Computed values

[ωB97X-D3(BJ)] gaseous ZnCl(Me-amd)⁻, doublet, anion of: chloro(N,N'-dimethylacetamidinato)zinc: Hirshfeld charge on the Zn atom = 0.04 e, Hirshfeld charge on the Cl atom = -0.54 e, Hirshfeld charge on the N,N'-dimethylacetamidinato ligand = -0.50 e, Hirshfeld spin population on the Zn atom = 0.79, Hirshfeld spin population on the Cl atom = 0.07, Hirshfeld spin population on the N,N'-dimethylacetamidinato ligand = 0.13
[DD-RSH-CAM] rhombohedral indium gallium zinc oxide (R3m), potassium-on-zinc substitution (remark: a lower state may be missing; the host's gap may be too wide; this method missed its lab check): transition level above valence band (0/-1) = 2.05 eV, transition level below conduction band (0/-1) = 2.42 eV
[r²SCAN-D4/SMD//B3LYP-D4 with no outer waters] the aqueous equilibrium [HfCl2(H2O)5]²⁺ + Cl⁻ ⇌ [HfCl3(H2O)5]⁺ (remark: the same calculation in ωB97M-V/SMD missed its lab check; the method's mean absolute error on like measurements is 8.8 log units): log10 of the binding constant at 25 °C = 7.4
[r²SCAN+rVV10] P21/c HfO2 co-doped with 12.5% Gd and 6.25% Ti on the cation sublattice, charge-compensated by vacancies on 3.12% of O sites, stress-free, Hf26Gd4Ti2O62 SQS supercell, one configuration: effective coordination number of O = 3.3, mean bond length of O = 2.119 Å
[r²SCAN+rVV10] stack of amorphous Al2O3 on monolayer MoS2, interface #1 (remark: one small model of the interface; the same calculation in HSE06 missed its lab check): valence band offset (VBM of monolayer MoS2 less that of amorphous Al2O3) = 0.01 eV, conduction band offset (CBM of amorphous Al2O3 less that of monolayer MoS2) = 2.55 eV
[r²SCAN+rVV10] La-doped wurtzite GaN with La on 8.33% of cation sites, (0001) layer biaxially strained by -2%, one Ga44La4N48 quasirandom cell, no configurational averaging: density = 6.371 g/cm³, effective polar phonon frequency (perpendicular to c) = 522 cm-1, effective polar phonon frequency (along c) = 495 cm-1
[LAK on r²SCAN geometries] SiGe (F-43m) with Sn on 3.7% of the Si sites (8.7×10²⁰ cm⁻³), ordered alloy, periodic array of neutral dopants, at the undoped r2SCAN lattice, no spin-orbit coupling (remark: not checked against measurements): shift of the valence band edge on doping (aligned at the host's cores) = 0.064 eV, spectral weight kept by the valence band edge = 96 %, share of the valence band edge on Sn = 5.5 %, shift of the conduction band edge on doping (aligned at the host's cores) = 0.003 eV, spectral weight kept by the conduction band edge = 99 %, share of the conduction band edge on Sn = 2.0 %
[DFT-HSE06] beta-gallium oxide, magnesium-on-gallium substitution, charge +1, spin 1, on the Ga site with 6 O at a mean 2.00 Å, about C1 symmetry, nucleus: Ga with 4 O at 1.81 to 1.90 Å, 3.34 Å from the atom with the most spin: net spin on the atom (in its Voronoi cell) = -0.006 electrons, net s spin on the atom (in its PAW sphere) = -0.003 electrons, net p spin on the atom (in its PAW sphere) = -0.007 electrons, net d spin on the atom (in its PAW sphere) = 0.003 electrons
[ωB97M-V/SMD//B3LYP-D4] scission of the Si-N bond of Si(NHSiH3)(NH2)2-NH2 (a Si3N4 model cluster) by HF2⁻ in aqueous solution, microsolvated by 3 extra waters, 1 mol/L etchant, associative route (remark: this method missed its lab check; the change with temperature is unreliable; ωB97M-V's Si-N barriers are far below those from measured etch rates): Gibbs energy barrier at 80 °C (largest rise from the reactants or any minimum reached first) = 38.2 kJ/mol, log10 of the Eyring rate per bond in s⁻¹ (80 °C, 1 mol/L of etchant) = 7.2
[B2GP-PLYP-D3(BJ)//ωB97X-D3(BJ)] gas-phase dissociative ionization e⁻ + Si(NHtBu) → Si + NHtBu⁺ (rearranged) + 2 e⁻ (remark: not checked against measurements): thermochemical threshold energy at 0 K = 9.10 eV
[rev-vdW-DF2] the reaction CHCNCH* → CHNCC* + H* on Al/Co-terminated CoAl(110) (remark: not checked against measurements): reaction energy (each species adsorbed separately) = 0.28 eV
[optB88-vdW//rev-vdW-DF2] elementary step CH3CH* + O* → CH2CH* + OH* on Ir(211) (remark: the same calculation in rev-vdW-DF2 missed its lab check): activation barrier from the separately adsorbed reactants = 1.69 eV